gaseous NbF4(C2H4), name: (ethylene)tetrafluoroniobium; ωB97M-V//ωB97X-D3(BJ) (remark: not checked against measurements); adiabatic IP 7.73 eV
gaseous HI, name: hydrogen iodide; B2GP-PLYP-D3(BJ)//ωB97X-D3(BJ) (remark: not checked against measurements); adiabatic IP 10.18 eV; adiabatic electron affinity EA_ad (anion fragments into a weakly bound complex) 0.18 eV
gaseous PCl2Br, name: bromodichlorophosphine; ωB97M-V//ωB97X-D3(BJ) (remark: not checked against measurements); adiabatic IP 9.63 eV; EA_adiab 1.43 eV; first VDE of the corresponding monoanion 3.75 eV
gaseous TaCl5(PH3), name: pentachloro(phosphine)tantalum; ωB97M-V//ωB97X-D3(BJ) (remark: not checked against measurements; DFT may falsely share the charge between the ion's pieces); adiabatic ionization potential (cation consists of loosely bound fragments) 9.41 eV
gaseous SiN, name: silicon mononitride; CCSD(T)//ωB97X-D3(BJ); adiabatic IP 9.98 eV; EA_adiab 3.11 eV
gaseous IrClBr2, name: dibromochloroiridium; ωB97M-V//ωB97X-D3(BJ) (remark: not checked against measurements; a ground state's spin is unsure); adiabatic IP 9.43 eV; EA_adiab 3.55 eV; first VDE of the corresponding monoanion 3.68 eV
gaseous VCl3I, name: trichloroiodovanadium; r2SCAN-D4//ωB97X-D3(BJ) (remark: not checked against measurements); adiabatic IP 8.51 eV; EA_adiab 3.60 eV
gaseous AlH2(NEt2), name: (diethylamido)dihydridoaluminium; ωB97M-V//ωB97X-D3(BJ) (remark: not checked against measurements); adiabatic IP 7.91 eV
gaseous BMe(OAc), name: (acetato)(methyl)boron; ωB97M-V//ωB97X-D3(BJ) (remark: not checked against measurements); adiabatic IP 6.39 eV
gaseous GeCl4(py), name: tetrachloro(pyridine)germanium; PBE0-D3(BJ)//ωB97X-D3(BJ) (remark: not checked against measurements; DFT may falsely share the charge between the ion's pieces); adiabatic ionization potential (cation consists of loosely bound fragments) 8.69 eV
gaseous Cu(NH2)2, name: diamidocopper; B2GP-PLYP-D3(BJ)//ωB97X-D3(BJ) (remark: not checked against measurements); adiabatic ionization energy (rearranged cation) 7.05 eV
gaseous SiOBr, name: bromooxosilicon; CCSD(T)//ωB97X-D3(BJ); adiabatic IP 9.01 eV